Relaxed structures from a DFT study of the Ga vacancy at the perfect basal screw dislocation in GaN (P63mc)

They can include metastable forms and reference structures, such as a clean host or a free molecule. Learned potentials proposed many of the starting structures, and made any amorphous part.

The defect in the dipole's cell (Ga287N288, net moment 1 μB), relaxed in r2SCAN:
575
Lattice="16.6421 -15.5336 1.5917 16.5744 15.5336 -1.592 0 0 12.7345" pbc="T T T"
N 23.259 7.499 -0.746
Ga 10.367 8.078 -0.61
N 12.208 7.45 -0.463
Ga 21.427 8.107 -0.532
N 21.433 10.055 -0.512
Ga 12.209 10.67 -0.483
N 21.445 4.88 -0.385
Ga 12.219 5.5 -0.4
N 17.737 7.459 -0.405
Ga 15.898 8.093 -0.392
N 15.9 10.043 -0.404
Ga 17.74 10.679 -0.405
N 15.905 4.864 -0.291
Ga 17.739 5.51 -0.294
N 17.734 12.63 -0.339
Ga 15.896 13.265 -0.316
N 23.001 2.047 -0.158
N 12.195 2.266 -0.155
Ga 15.881 2.914 -0.095
Ga 21.368 2.93 -0.062
N 17.713 2.273 -0.048
N 26.105 2.262 0.087
Ga 29.754 2.919 0.074
Ga 24.412 3.104 0.128
N 15.928 -0.316 0.174
Ga 12.235 0.321 0.199
Ga 17.763 0.321 0.183
N 3.864 2.269 0.193
Ga 15.934 -2.266 0.323
N 21.433 -0.357 0.343
N 12.248 -2.907 0.391
N 17.772 -2.902 0.366
N 10.425 -0.319 0.381
Ga 10.413 -2.263 0.521
Ga 21.452 -2.286 0.502
Ga 26.098 5.556 0.498
N 10.414 -5.477 0.616
Ga 23.251 0.32 0.583
Ga 7.61 2.9 0.562
N 7.615 4.849 0.617
Ga 23.311 -4.856 0.708
N 23.301 -2.903 0.725
N 24.276 4.886 0.798
Ga 24.211 8.108 0.814
Ga 6.704 -4.85 0.901
N 6.692 -2.894 0.943
N 27.014 -5.504 0.962
Ga 9.444 5.487 0.977
N 9.432 7.439 0.967
Ga 27.013 -2.27 1.069
N 20.497 7.459 1.077
Ga 13.134 8.089 1.135
N 13.136 10.039 1.114
Ga 20.506 10.68 1.098
N 28.85 -2.911 1.193
Ga 4.856 -2.275 1.155
N 27.024 -0.313 1.192
N 13.147 4.86 1.215
Ga 20.502 5.508 1.206
N 14.974 7.455 1.201
Ga 18.661 8.094 1.179
N 18.665 10.044 1.178
Ga 14.975 10.676 1.188
Ga 6.646 0.346 1.301
N 9.388 2.249 1.257
N 18.664 4.867 1.303
Ga 14.981 5.504 1.287
N 14.971 12.627 1.262
Ga 18.661 13.265 1.259
N 4.839 -0.324 1.371
N 32.534 -0.318 1.42
Ga 28.849 0.319 1.364
Ga 13.13 2.913 1.425
Ga 1.15 0.325 1.453
N 14.96 2.272 1.507
Ga 18.629 2.915 1.536
N 20.434 2.264 1.566
N 15.008 -13.264 1.655
Ga 18.687 -12.615 1.723
Ga 14.998 0.322 1.748
N 28.843 2.27 1.653
Ga 27.041 2.946 1.724
N 13.172 -0.317 1.804
N 18.67 -0.325 1.809
Ga 4.798 2.922 1.826
N 13.197 -10.67 1.896
N 18.705 -10.665 1.889
Ga 15.03 -10.027 1.868
N 15.011 -2.905 1.926
Ga 20.505 0.318 1.881
Ga 20.54 -10.024 1.993
N 15.019 -8.078 1.967
Ga 13.183 -7.434 2.014
Ga 18.699 -7.443 2.008
N 18.696 -5.497 2.017
Ga 15.017 -4.853 1.991
Ga 13.173 -2.265 1.958
Ga 18.689 -2.272 1.96
Ga 9.443 0.319 1.964
N 6.589 2.236 2.02
N 27.027 4.882 2.043
N 20.538 -8.077 2.106
N 13.179 -5.488 2.052
Ga 20.537 -4.87 2.11
N 20.52 -2.93 2.081
N 9.486 -8.045 2.161
Ga 9.48 -4.841 2.221
N 9.466 -2.894 2.151
N 24.248 -0.305 2.248
Ga 6.666 5.484 2.199
Ga 24.237 -7.453 2.326
N 24.243 -5.499 2.317
Ga 24.234 -2.256 2.335
Ga 23.272 5.492 2.438
N 23.279 7.442 2.416
N 7.643 -5.476 2.474
Ga 26.079 -4.859 2.538
Ga 7.64 -2.257 2.526
N 26.07 -2.906 2.624
N 10.389 4.85 2.609
Ga 10.365 8.08 2.571
Ga 21.438 8.086 2.645
N 3.923 -2.903 2.749
N 7.684 -0.314 2.745
N 12.206 7.451 2.718
N 21.441 10.039 2.67
Ga 12.205 10.672 2.698
Ga 29.773 -2.27 2.808
Ga 26.042 0.32 2.779
Ga 10.374 2.907 2.846
N 21.454 4.853 2.785
Ga 12.218 5.5 2.781
N 17.737 7.456 2.78
Ga 15.899 8.091 2.791
N 15.901 10.041 2.777
Ga 17.742 10.677 2.778
N 17.737 12.628 2.844
N 29.774 -0.318 2.947
N 15.903 4.865 2.894
Ga 17.741 5.505 2.888
Ga 15.899 13.263 2.865
N 2.08 -0.318 3.019
Ga 3.905 0.335 3.011
Ga 31.608 0.32 3.028
N 12.197 2.264 3.022
N 17.7 2.27 3.14
Ga 15.878 2.914 3.088
Ga 21.353 2.9 3.151
N 17.761 -13.262 3.287
Ga 15.932 -12.619 3.271
N 26.128 2.274 3.295
Ga 29.763 2.918 3.273
N 15.947 -10.67 3.449
N 15.914 -0.319 3.362
Ga 12.238 0.319 3.381
Ga 17.744 0.321 3.372
N 23.001 2.112 3.435
N 3.864 2.27 3.374
Ga 12.286 -10.014 3.514
Ga 17.782 -10.028 3.485
Ga 15.928 -2.268 3.509
N 21.406 -0.374 3.524
N 21.468 -10.661 3.587
N 12.259 -8.067 3.611
N 17.776 -8.081 3.59
Ga 15.939 -7.44 3.563
N 15.935 -5.493 3.585
Ga 17.774 -4.858 3.601
N 12.251 -2.906 3.574
N 17.763 -2.911 3.554
N 10.426 -0.32 3.564
Ga 24.458 3.081 3.624
Ga 10.425 -7.412 3.74
Ga 21.47 -7.449 3.717
N 21.472 -5.501 3.717
Ga 12.256 -4.849 3.65
Ga 10.414 -2.263 3.706
Ga 21.438 -2.299 3.684
Ga 7.611 2.901 3.745
Ga 26.124 5.566 3.69
N 10.416 -5.472 3.798
Ga 23.224 0.292 3.786
N 7.615 4.849 3.801
N 23.305 -8.098 3.893
Ga 23.309 -4.853 3.891
N 23.294 -2.899 3.912
N 24.299 4.925 3.991
Ga 24.212 8.079 3.999
N 27.01 -5.501 4.14
Ga 6.705 -4.846 4.09
N 6.692 -2.893 4.128
N 9.432 7.44 4.149
Ga 27.003 -2.262 4.249
Ga 9.444 5.487 4.16
Ga 4.856 -2.274 4.34
N 20.506 7.446 4.256
Ga 13.134 8.087 4.315
N 13.138 10.036 4.293
Ga 20.51 10.671 4.28
N 28.842 -2.91 4.375
N 27.002 -0.306 4.373
N 9.39 2.249 4.439
N 13.143 4.861 4.398
Ga 20.515 5.494 4.383
N 14.973 7.455 4.383
Ga 18.667 8.088 4.359
N 18.669 10.039 4.36
Ga 14.977 10.673 4.37
N 14.977 12.623 4.443
Ga 18.663 13.262 4.443
Ga 6.646 0.346 4.485
Ga 28.836 0.318 4.548
N 18.669 4.864 4.485
Ga 14.977 5.505 4.467
N 4.839 -0.323 4.555
N 32.542 -0.321 4.599
Ga 1.156 0.324 4.635
Ga 13.121 2.913 4.606
N 14.945 2.27 4.685
Ga 18.611 2.911 4.724
N 15.015 -13.264 4.846
N 20.403 2.249 4.78
Ga 18.687 -12.614 4.903
Ga 14.992 0.321 4.934
N 28.845 2.268 4.852
N 13.167 -0.319 4.99
N 18.653 -0.333 4.995
Ga 4.798 2.922 5.009
Ga 27.035 2.94 4.964
N 13.198 -10.668 5.086
N 18.705 -10.664 5.072
Ga 15.032 -10.027 5.055
N 15.009 -2.906 5.114
Ga 13.172 -2.266 5.144
Ga 18.682 -2.278 5.146
Ga 9.444 0.319 5.147
Ga 20.485 0.307 5.064
Ga 20.54 -10.024 5.178
N 15.02 -8.078 5.153
Ga 13.184 -7.433 5.202
Ga 18.697 -7.445 5.192
N 13.178 -5.488 5.237
N 18.693 -5.499 5.203
Ga 15.016 -4.854 5.176
N 6.589 2.236 5.203
N 27.03 4.879 5.241
N 20.538 -8.077 5.293
N 9.496 -8.039 5.345
Ga 20.534 -4.875 5.295
N 9.465 -2.9 5.335
N 20.513 -2.936 5.27
Ga 9.477 -4.849 5.408
Ga 6.665 5.485 5.383
Ga 24.236 -7.455 5.508
N 24.24 -5.501 5.499
Ga 24.229 -2.253 5.526
N 24.231 -0.298 5.456
N 23.282 7.42 5.604
N 7.64 -5.498 5.654
Ga 26.075 -4.864 5.717
Ga 7.641 -2.257 5.711
Ga 23.296 5.454 5.67
N 26.064 -2.914 5.801
N 10.388 4.85 5.792
Ga 10.365 8.079 5.754
Ga 21.446 8.075 5.826
N 3.925 -2.909 5.931
N 7.684 -0.314 5.929
N 12.207 7.451 5.902
N 21.443 10.03 5.853
Ga 12.213 10.662 5.881
Ga 29.781 -2.277 5.984
Ga 26.029 0.339 5.969
Ga 10.372 2.907 6.031
N 21.46 4.836 5.965
Ga 12.218 5.5 5.965
N 17.736 7.457 5.959
Ga 15.898 8.091 5.973
N 15.902 10.04 5.96
Ga 17.743 10.674 5.96
N 17.738 12.625 6.027
Ga 15.9 13.26 6.049
N 29.793 -0.327 6.113
N 15.898 4.866 6.075
Ga 17.735 5.509 6.063
N 2.081 -0.321 6.204
Ga 3.906 0.335 6.195
Ga 31.621 0.317 6.204
N 12.194 2.265 6.208
N 17.661 2.264 6.314
Ga 15.85 2.916 6.266
Ga 21.371 2.883 6.321
Ga 29.795 2.917 6.446
N 17.771 -13.264 6.47
Ga 15.947 -12.618 6.452
N 26.071 2.275 6.509
N 15.95 -10.669 6.634
N 15.91 -0.321 6.551
Ga 12.235 0.319 6.566
Ga 17.741 0.317 6.56
N 3.866 2.269 6.559
Ga 12.287 -10.016 6.707
Ga 17.784 -10.025 6.671
Ga 15.941 -7.439 6.749
N 17.765 -2.908 6.747
Ga 15.927 -2.269 6.696
N 21.395 -0.38 6.702
N 10.424 -0.322 6.748
N 21.468 -10.661 6.77
N 12.26 -8.069 6.797
N 17.778 -8.078 6.777
N 15.937 -5.491 6.771
Ga 12.254 -4.852 6.836
Ga 17.776 -4.855 6.788
N 12.248 -2.908 6.759
Ga 10.423 -7.42 6.937
Ga 21.468 -7.443 6.904
N 21.469 -5.491 6.909
Ga 10.412 -2.266 6.89
Ga 21.436 -2.298 6.865
Ga 7.61 2.901 6.929
Ga 26.096 5.53 6.891
N 10.415 -5.478 6.985
Ga 23.212 0.286 6.998
N 22.901 2.115 7.014
N 7.615 4.849 6.984
N 23.304 -8.095 7.077
Ga 23.309 -4.856 7.075
N 23.292 -2.903 7.099
N 24.282 4.905 7.23
Ga 24.208 8.072 7.186
N 27.013 -5.502 7.321
Ga 6.707 -4.856 7.272
N 6.693 -2.9 7.31
Ga 9.444 5.487 7.344
N 9.433 7.44 7.333
Ga 27.022 -2.297 7.411
Ga 24.427 2.988 7.393
N 20.502 7.444 7.437
Ga 4.857 -2.277 7.523
N 27.057 -0.349 7.51
Ga 20.508 5.5 7.544
Ga 13.135 8.084 7.5
Ga 18.664 8.088 7.541
N 13.14 10.033 7.479
N 18.667 10.039 7.544
Ga 20.509 10.671 7.461
N 28.86 -2.923 7.555
N 9.389 2.249 7.624
N 13.143 4.861 7.582
N 14.975 7.455 7.567
Ga 14.978 10.672 7.553
N 14.978 12.621 7.627
Ga 18.662 13.261 7.626
N 4.839 -0.326 7.739
Ga 6.646 0.346 7.669
Ga 28.877 0.298 7.715
N 18.657 4.872 7.665
Ga 14.977 5.505 7.652
N 32.541 -0.323 7.784
Ga 1.156 0.323 7.82
Ga 13.117 2.914 7.793
N 14.943 2.273 7.878
N 20.315 2.259 7.926
Ga 18.534 2.924 7.887
N 15.038 -13.268 8.026
N 28.902 2.243 8.022
Ga 18.69 -12.615 8.089
Ga 14.989 0.323 8.121
Ga 27.119 2.906 8.07
Ga 15.034 -10.026 8.242
N 13.165 -0.319 8.175
N 18.672 -0.323 8.188
Ga 20.506 0.335 8.24
Ga 4.798 2.922 8.194
N 13.201 -10.672 8.275
N 18.706 -10.665 8.256
N 15.021 -8.078 8.338
N 15.007 -2.906 8.299
Ga 13.17 -2.266 8.329
Ga 18.689 -2.267 8.335
Ga 9.443 0.319 8.33
Ga 20.541 -10.024 8.361
Ga 13.183 -7.437 8.388
Ga 18.703 -7.436 8.377
N 13.178 -5.491 8.422
N 18.705 -5.485 8.389
Ga 15.015 -4.854 8.361
N 6.589 2.236 8.387
N 27.023 4.833 8.435
N 9.491 -8.062 8.533
N 20.538 -8.077 8.477
Ga 20.544 -4.846 8.491
N 9.464 -2.901 8.52
N 20.535 -2.89 8.481
Ga 9.476 -4.851 8.593
N 24.29 -0.334 8.636
Ga 6.666 5.485 8.567
Ga 24.238 -7.454 8.692
N 24.245 -5.499 8.683
Ga 24.239 -2.277 8.711
N 7.641 -5.5 8.836
N 23.264 7.444 8.789
Ga 26.083 -4.867 8.903
Ga 7.64 -2.259 8.894
Ga 23.319 5.464 8.896
Ga 10.367 8.077 8.939
N 26.084 -2.914 8.986
N 10.388 4.85 8.977
Ga 21.441 8.085 9.009
N 21.437 10.039 9.037
N 3.924 -2.909 9.113
N 7.684 -0.316 9.112
Ga 26.124 0.181 9.108
N 12.208 7.45 9.087
N 17.736 7.461 9.145
N 15.9 10.042 9.146
Ga 12.214 10.66 9.067
Ga 17.741 10.676 9.144
Ga 29.782 -2.283 9.171
Ga 10.371 2.907 9.216
N 21.441 4.859 9.158
Ga 12.218 5.5 9.151
Ga 15.896 8.092 9.158
N 17.736 12.626 9.211
Ga 15.898 13.261 9.235
N 29.79 -0.333 9.308
N 24.707 2.334 9.317
N 15.899 4.868 9.26
Ga 17.735 5.515 9.251
N 2.08 -0.322 9.389
Ga 3.905 0.334 9.379
Ga 31.619 0.315 9.392
N 12.194 2.266 9.396
Ga 21.147 2.998 9.425
N 17.667 2.276 9.517
Ga 15.851 2.919 9.462
Ga 15.949 -12.62 9.641
N 26.081 2.162 9.585
Ga 29.789 2.916 9.641
N 17.773 -13.265 9.656
N 15.916 -0.317 9.733
Ga 17.746 0.328 9.742
N 3.866 2.269 9.743
N 15.954 -10.671 9.819
Ga 12.234 0.32 9.751
Ga 12.272 -10.024 9.895
Ga 17.787 -10.024 9.854
Ga 15.943 -7.437 9.932
N 12.247 -2.909 9.942
N 17.765 -2.901 9.929
Ga 15.927 -2.266 9.879
N 10.424 -0.321 9.932
N 21.559 -0.22 9.889
N 21.468 -10.662 9.954
N 12.256 -8.077 9.98
N 17.78 -8.075 9.958
N 15.939 -5.49 9.954
Ga 12.251 -4.853 10.019
Ga 17.777 -4.849 9.972
Ga 10.416 -7.43 10.121
Ga 21.47 -7.446 10.085
N 21.477 -5.497 10.086
Ga 10.412 -2.265 10.073
Ga 21.499 -2.22 10.053
Ga 7.609 2.901 10.114
Ga 26.016 5.496 10.08
N 10.414 -5.482 10.168
Ga 23.446 0.425 10.2
N 7.615 4.85 10.169
N 23.306 -8.096 10.261
Ga 23.312 -4.859 10.26
N 23.31 -2.907 10.286
N 24.236 4.936 10.448
Ga 24.21 8.077 10.361
N 27.015 -5.504 10.508
Ga 6.705 -4.856 10.454
N 6.691 -2.898 10.493
Ga 9.444 5.487 10.529
N 9.434 7.439 10.518
Ga 27.026 -2.301 10.622
N 20.5 7.46 10.624
Ga 20.505 10.68 10.644
N 28.862 -2.925 10.743
Ga 4.857 -2.276 10.705
N 27.047 -0.349 10.739
Ga 13.134 8.086 10.687
Ga 18.661 8.095 10.727
N 13.138 10.035 10.667
N 18.664 10.044 10.729
Ga 14.976 10.675 10.739
N 9.389 2.249 10.809
N 13.145 4.861 10.767
N 18.663 4.873 10.849
Ga 14.979 5.506 10.839
Ga 20.499 5.523 10.775
N 14.975 7.456 10.752
N 14.974 12.625 10.813
Ga 18.66 13.264 10.81
N 4.839 -0.325 10.922
Ga 6.645 0.346 10.852
Ga 28.86 0.309 10.905
N 32.539 -0.323 10.972
Ga 1.153 0.323 11.004
Ga 13.121 2.914 10.981
N 14.947 2.273 11.068
N 20.444 2.292 11.078
Ga 18.6 2.925 11.075
N 15.032 -13.27 11.216
N 28.814 2.264 11.182
Ga 18.69 -12.615 11.274
N 18.707 -0.307 11.35
Ga 14.992 0.324 11.304
Ga 26.997 2.934 11.256
N 18.707 -10.665 11.44
Ga 15.036 -10.025 11.422
N 13.168 -0.318 11.358
Ga 20.55 0.341 11.429
Ga 4.797 2.922 11.378
N 13.206 -10.673 11.455
Ga 20.541 -10.024 11.545
N 15.021 -8.077 11.52
Ga 15.015 -4.853 11.543
N 15.007 -2.905 11.481
Ga 13.171 -2.266 11.511
Ga 18.702 -2.261 11.507
Ga 9.443 0.32 11.514
Ga 13.182 -7.437 11.568
Ga 18.704 -7.436 11.56
N 13.178 -5.491 11.604
N 18.706 -5.486 11.569
N 20.542 -2.892 11.619
N 6.588 2.236 11.571
N 27.025 4.861 11.6
N 9.488 -8.064 11.712
N 20.539 -8.078 11.658
Ga 20.546 -4.846 11.655
N 9.465 -2.898 11.702
Ga 9.475 -4.849 11.773
N 24.312 -0.334 11.821
Ga 6.666 5.485 11.751
Ga 24.238 -7.455 11.877
N 24.246 -5.501 11.868
Ga 24.255 -2.276 11.89
N 7.641 -5.491 12.02
Ga 23.27 5.549 11.975
Ga 26.084 -4.873 12.092
Ga 7.64 -2.259 12.076
N 26.084 -2.924 12.18
N 10.389 4.85 12.161
N 3.922 -2.903 12.297
N 7.684 -0.315 12.296
Ga 26.082 0.305 12.331
Ga 29.778 -2.274 12.358
Ga 10.373 2.907 12.4
N 29.779 -0.32 12.494
N 2.078 -0.319 12.573
Ga 3.904 0.334 12.563
Ga 31.611 0.32 12.576
N 17.77 -13.265 12.841
Ga 15.945 -12.619 12.827
N 15.953 -10.67 13.001
Ga 17.786 -10.025 13.036
N 21.468 -10.662 13.138
Ga 12.273 -10.02 13.061
N 17.779 -8.077 13.139
Ga 15.942 -7.438 13.114
N 15.94 -5.49 13.135
N 12.255 -8.072 13.162
Ga 12.253 -4.852 13.201
Ga 17.779 -4.852 13.151
Ga 10.416 -7.423 13.284
Ga 21.469 -7.444 13.266
N 21.473 -5.493 13.264
N 23.305 -8.096 13.445
